Calculated properties

The reaction [C6H18NSi2]* + Ru(EtCp)2 → EtCp* + [C6H18NSi2]Ru(EtCp)* (Ru(EtCp)2 = bis(ethylcyclopentadienyl)ruthenium) at a full inhibitor layer of hexamethyldisilazane (bound by SiMe3(NHSiMe3) → Si2C6H18N* + ½ H2; 1.7 per nm²), less one molecule per cell, on bare TiN(100) (1.78 nm² cell) was studied in optB88-vdW//r2SCAN+rVV10 (remark: not checked against measurements; from a constrained structure, not a true saddle; its electronic state is in doubt), where its transition-state energy (relative to the separated reactants) equals 1.99 eV and its activation barrier (from the adsorbed state) equals 3.50 eV.
Within rev-vdW-DF2//r2SCAN+rVV10, the reaction O-[C3H9Si]* + Hf(NMe2)4 → O-Hf(NMe2)3* + [C3H9Si]NMe2 (Hf(NMe2)4 = tetrakis(dimethylamido)hafnium) at a full inhibitor layer of methoxytrimethylsilane (bound by SiMe3(OMe) + H* → SiC3H9* + CH4O; 2.5 per nm²), less one molecule per cell, on amorphous HfO2 with 6.7 OH/nm² (1.19 nm² cell) (remark: not checked against measurements; one patch of a glass that a learned potential made) is found to have a transition-state energy (relative to the separated reactants) of 0.56 eV, an activation barrier (from the adsorbed state) of 1.39 eV, a reaction energy (from the separated reactants to the adsorbed products) of -0.64 eV and a reaction energy (from the separated reactants to the separated products) of -0.56 eV.
Within ωB97M-V//r2SCAN+rVV10, the reaction O-H* + HfCl4 → O-HfCl3* + HCl at a full inhibitor layer of (dimethylamino)trimethylsilane (bound by SiMe3(NMe2) + H* → SiC3H9* + C2H7N; 2.8 per nm²), less one molecule per cell, on amorphous SiO2 with 4.1 OH per nm² (1.45 nm² cell) (remark: not checked against measurements; one patch of a glass that a learned potential made; the slab has a lower form) is found to have a transition-state energy (relative to the separated reactants) of -0.23 eV, an activation barrier (from the adsorbed state) of 0.82 eV, a shift of the transition-state energy by the inhibitor (inhibited less uninhibited surface, each at its best site) of 0.49 eV, a reaction energy (from the separated reactants to the adsorbed products) of -0.61 eV and a reaction energy (from the separated reactants to the separated products) of -0.16 eV.
Within rev-vdW-DF2//r2SCAN+rVV10, the reaction MoO2(acac)2 → C10H13MoO6* + H* (by C-H scission; MoO2(acac)2 = bis(acetylacetonato)dioxomolybdenum) at a full inhibitor layer of aniline (bound by aniline → C6H6N* + ½ H2; 2.0 per nm²), less one molecule per cell, on clean W(110) (1.48 nm² cell) (remark: not checked against measurements) is found to have a transition-state energy (relative to the separated reactants) of -5.03 eV, an activation barrier (from the adsorbed state) of 0.25 eV, a shift of the transition-state energy by the inhibitor (inhibited less uninhibited surface, each at its best site) of 0.39 eV and a reaction energy (from the separated reactants to the adsorbed products) of -5.95 eV.